Computed values

Co4Ni5 (001) surface [I4/mmm, tetragonal], 6.9 Å film by HSE (remark: doubtful: the run may have ended in a false, metastable or unconverged electronic or spin state) => work function φ 4.31 eV